According to r2SCAN+D3(BJ), In3GaTe2Se2 (R3m) has a volume of 31.3 Å³ per atom.
At the SevenNet-0 (machine-learned potential) level, CdSiF6 (R-3) (+1% (10-10) biaxial strain) shows a volume of 13.8 Å³ per atom.
According to DFT-PBEsol, PtAu (P4/nmm) has a volume of 16.0 Å³ per atom.
At the DFT-PBEsol level, TiCu3Al2 (P4/mmm) shows a volume of 13.2 Å³ per atom.